First-principles data

A neutral Ag vacancy in Ag6Al [R-3] (28-atom cell) was studied in DFT-PBEsol, where its density of electronic states g(E) within roughly 0.4 eV on either side of the Fermi level equals 0.286 states/eV per atom.
The (11-20) surface of NaCd4As3 [R-3m] (8.9 Å film) was studied in hybrid DFT (HSE06), where its calculated Eg^dir equals 0.564 eV.
A (100) surface slab of MgAg2Cu (about 10 Å thick ({110} on the underlying tetragonal axes), with Au for the outermost Ag) was studied in hybrid DFT (HSE06), where its work function φ equals 4.14 eV.
the SnSiGe2 (010) surface [Pmc21] (14.2 Å film, hydrogen-capped) was studied in HISS, where its EA equals 3.56 eV.
the CsInBr2 (001) surface [C2/c] (6.7 Å film) was studied in hybrid DFT (HSE06), where its calculated electronic band gap equals 3.10 eV.
The point defect Sn_{As} in LaAuAs [P63/mmc] (1 in 8) was studied in DFT (r2SCAN), where its lattice constant a equals 4.444 Å, its unit cell dimension c equals 8.542 Å, its avg. dopant–NN distance (3 neighbors) equals 2.621 Å and its atomic volume change ΔΩ/Ω0 equals 1.769 %.
The point defect Fe_{Ni} in NiSe2O5 [C2/c] (1 in 4) was studied in DFT (r2SCAN), where its lattice constant a equals 7.916 Å, its lattice parameter b equals 10.52 Å, its unit cell dimension c equals 5.758 Å, its avg. dopant–NN distance (6 neighbors) equals 2.119 Å and its atomic volume change ΔΩ/Ω0 equals 1.283 %.
The point defect Zn_{Ni} (site 3 of 4) in Fe2Pt5Ni7 [P4/mmm] (14.3% Zn) was studied in PBEsol+DMFT, where its maximum long-time d-shell magnetic moment in the paramagnetic phase equals 2.551 μB and its largest instantaneous d-electron local moment equals 2.764 μB.
The point defect v_{K}^× in KCuS [P63/mmc] (24-atom cell) was studied in r²SCAN+D4, where its calculated widest band gap in the vicinity of the Fermi level equals 1.058 eV and its calculated electronic gap between occupied and empty levels equals 0.000 eV.
Within DFT-PBEsol, the Rb2PdSSe (100) surface [Imm2] (7.4 Å film) is found to have a calculated electronic band gap of 0.47 eV.
Ni4Zn [I4/m] was studied in DFT-PBEsol, where its volume per atom equals 10.8 Å^3/atom.
Within hybrid DFT (HSE06), BaHfSn2O7 [C2] is found to have an electron effective mass m* of 0.42 m_0.
Within DFT (r2SCAN), the point defect In_{Al} in Ga5AlP2Sb4 [P3m1] (1 in 4) is found to have a substitution energy of 0.36 eV.
The point defect Au_{Co} in Ir3Co [Imm2] (1 in 9) was studied in DFT-PBEsol, where its density of electronic states g(E) within roughly 0.4 eV on either side of the Fermi level equals 1.126 states/eV per atom, its spin polarization near the Fermi level equals -2.63 %, its net μ_spin per cell equals 20.97 μB and its largest local spin magnetic moment μ_spin equals 1.865 μB.
Within DFT-PBEsol, HfNi6Ge6 [P6/mmm] (remark: without LO-TO splitting) is found to have a top zone-centre optical mode of 347 cm⁻¹.
Within DFT-PBEsol, the TiAgCuAl (110) surface [P4mm] (6.0 Å film) is found to have a density of electronic states g(E) within roughly 0.2 eV on either side of the Fermi level of 0.887 states/eV per atom.